Q: What does r2SCAN on HSE06 geometries give for Te on a lattice site paired with Te on a lattice site (TeSi–TeSi) in Si (silicon) (charge +1, spin 1/2, about C3v symmetry, nucleus: Si with 3 Si at 2.33 to 2.35 Å and 1 Te at 2.57 Å, 4.88 Å from the atom with the most spin, mean of 3 alike) (remark: probably depends on the cell's size; the isotropic part lacks core polarization)?
A: The isotropic part of the ²⁹Si hyperfine tensor is -2.37 MHz and the anisotropic ²⁹Si hyperfine constant b (A∥ = a + 2b) is -0.96 MHz.

Q: What does HSE06-D3(BJ)//r2SCAN+rVV10 give for the reaction O-W(NtBu)2(NMe2)* + NH3 → O-W(NtBu)(NH2)(NHtBu)(NMe2)* (addition across a double bond; following O-H* + W(NtBu)2(NMe2)2 → O-W(NtBu)2(NMe2)* + HNMe2; the grafted W is bonded to one O of the surface) on (101)-oriented alpha-cristobalite SiO2 with a silanol number of 4.9 OH/nm2 (all single silanols) (slab area 1.63 nm² per cell)?
A: The calculated pre-reaction bandgap of the thin slab with surface states included is 5.08 eV, the pre-reaction HOMO level of the slab relative to E_vac is -6.15 eV, the energy of the slab's lowest unoccupied state relative to the vacuum level before reaction is -1.07 eV, the calculated gap between the highest occupied and lowest unoccupied levels of the thin slab at the transition state (surface states included) is 4.50 eV and the calculated energy gap of the thin slab including surface states with the products bound to the surface is 4.57 eV.

Task: estimate the rev-vdW-DF2 result for the band of the bend of OH bonded to two Hf (the lower in wavenumber of 2 such; 2 modes per cell) at the reacting site before the step O-H* + Si2Cl6 → O-Si(SiCl3)Cl2* + HCl (SiCl3 = trichlorosilyl) on hydroxylated m-HfO2(-111) with 2.3 terminal and 2.3 bridging OH groups per nm² (supercell cross-section 1.3 nm²) (remark: not checked against measurements).
Answer: IR intensity per cell from the dynamic dipole normal to the surface 49 km/mol

Task: estimate the ωB97X-D3(BJ) result for the gas-phase formation of GeCl3OCH2CH3 and HCl from GeCl4 and CH3CH2OH by protonolysis.
Answer: r(Ge–O) for the bond formed in the first product 1.74 Å, BO_Mayer(Ge–O) of the new bond in product 1 1.12, Hirshfeld partial charge on the Ge atom of the first product 0.48 e, r_H–Cl (new bond in product 2) 1.28 Å and Mayer bond index for the H-Cl bond formed in the second product 0.99